Relaxed structures from a DFT study of the reaction chd* → cyclo[CH2CHCHCHCHCH]* + H* on Ru(0001) precovered with 1.3 cod per nm²

They can include metastable forms and reference structures, such as a clean host or a free molecule. Learned potentials proposed many of the starting structures, and made any amorphous part.

A slab (C16H24Ru100), relaxed in rev-vdW-DF2 with the first 50 atoms held:
140
Lattice="13.5531 0 0 -6.7765 11.7373 0 0 0 25" pbc="T T F"
Ru 0 1.565 6
Ru 2.711 1.565 6
Ru 5.421 1.565 6
Ru 8.132 1.565 6
Ru 10.842 1.565 6
Ru -1.355 3.912 6
Ru 1.355 3.912 6
Ru 4.066 3.912 6
Ru 6.777 3.912 6
Ru 9.487 3.912 6
Ru -2.711 6.26 6
Ru 0 6.26 6
Ru 2.711 6.26 6
Ru 5.421 6.26 6
Ru 8.132 6.26 6
Ru -4.066 8.607 6
Ru -1.355 8.607 6
Ru 1.355 8.607 6
Ru 4.066 8.607 6
Ru 6.776 8.607 6
Ru -5.421 10.955 6
Ru -2.711 10.955 6
Ru 0 10.955 6
Ru 2.711 10.955 6
Ru 5.421 10.955 6
Ru 1.355 0.782 8.138
Ru 4.066 0.782 8.138
Ru 6.777 0.782 8.138
Ru 9.487 0.782 8.138
Ru 12.198 0.782 8.138
Ru 0 3.13 8.138
Ru 2.711 3.13 8.138
Ru 5.421 3.13 8.138
Ru 8.132 3.13 8.138
Ru 10.843 3.13 8.138
Ru -1.355 5.477 8.138
Ru 1.355 5.477 8.138
Ru 4.066 5.477 8.138
Ru 6.777 5.477 8.138
Ru 9.487 5.477 8.138
Ru -2.711 7.825 8.138
Ru 0 7.825 8.138
Ru 2.711 7.825 8.138
Ru 5.421 7.825 8.138
Ru 8.132 7.825 8.138
Ru -4.066 10.172 8.138
Ru -1.355 10.172 8.138
Ru 1.355 10.172 8.138
Ru 4.066 10.172 8.138
Ru 6.777 10.172 8.138
Ru 5.413 10.963 10.243
Ru 0.007 1.57 10.267
Ru 2.708 1.566 10.274
Ru 5.422 1.564 10.283
Ru 8.135 1.561 10.291
Ru 10.836 1.556 10.258
Ru -1.365 3.912 10.274
Ru 1.359 3.909 10.27
Ru 4.063 3.908 10.274
Ru 6.775 3.916 10.274
Ru 9.487 3.9 10.266
Ru -2.716 6.285 10.273
Ru -0.01 6.255 10.268
Ru 2.711 6.26 10.27
Ru 5.423 6.257 10.267
Ru 8.131 6.262 10.267
Ru -4.052 8.591 10.264
Ru -1.378 8.598 10.264
Ru 1.357 8.602 10.268
Ru 4.059 8.617 10.288
Ru 6.757 8.619 10.265
Ru -5.427 10.947 10.276
Ru -2.719 10.944 10.278
Ru -0.014 10.954 10.277
Ru 2.718 10.955 10.28
Ru 1.388 0.776 12.325
Ru 4.048 0.791 12.333
Ru 6.752 0.805 12.344
Ru 12.213 0.81 12.328
Ru 2.706 3.125 12.34
Ru 5.416 3.134 12.336
Ru 10.855 3.131 12.314
Ru -0.003 3.153 12.326
Ru 8.108 3.173 12.322
Ru -1.32 5.409 12.327
Ru 1.375 5.449 12.326
Ru 4.068 5.478 12.336
Ru 6.752 5.46 12.329
Ru 2.704 7.78 12.325
Ru 5.424 7.777 12.315
Ru -4.098 10.23 12.326
Ru 1.363 10.151 12.312
Ru 6.761 10.193 12.336
Ru 9.494 5.447 12.37
Ru 0.02 7.768 12.352
Ru 8.095 7.832 12.355
Ru -1.412 10.198 12.371
Ru 9.436 0.793 12.477
Ru 4.053 10.146 12.465
Ru -2.712 7.813 12.82
H 12.534 1.094 14.206
H 9.237 5.663 14.244
H 8.065 7.606 14.195
H 0.065 7.997 14.18
H -1.129 9.998 14.227
C -4.333 7.814 14.321
C -1.096 7.828 14.32
H 1.155 9.916 14.255
H 6.143 10.217 14.345
C 5.113 10.685 14.315
C 8.487 0.319 14.395
H 7.462 0.776 14.438
C -3.6 6.564 14.401
C -1.824 9.081 14.393
C 9.52 1.299 14.602
C 4.092 9.707 14.599
H 9.122 2.319 14.717
H 4.496 8.691 14.721
C 11.98 0.351 14.889
H -4.784 9.803 14.925
H -0.621 5.861 14.964
C 1.656 10.654 14.967
C -1.223 6.708 15.341
C -4.202 8.95 15.323
C 10.769 1.103 15.448
C 2.892 9.928 15.504
C -2.668 6.241 15.565
C -2.754 9.401 15.561
H 12.746 0.311 15.692
H 11.148 2.113 15.685
H -2.671 5.151 15.726
H -2.742 10.488 15.735
H 2.534 8.925 15.798
H 0.896 10.669 15.777
H -0.755 7.016 16.298
H -4.686 8.664 16.278
H 10.482 0.662 16.419
H 3.221 10.408 16.443
H -3.089 6.694 16.479
H -2.343 8.93 16.471
